When Mn2Ti2F15(102) surface (P21) is calculated with r2SCAN+U+rVV10, the surface energy is 0.16 J/m2.
We ran r2SCAN on PdAl2(111) surface (Fm-3m) and found that its surface energy is 1.25 J/m2.
When the (20-21) surface of CoNi2 (P63/mmc) is calculated with r2SCAN, the surface energy is 2.36 J/m2.
When the (310) surface of Si27As4 (I-43m) is calculated with r2SCAN (remark: may be polar), the surface energy is 1.50 J/m2.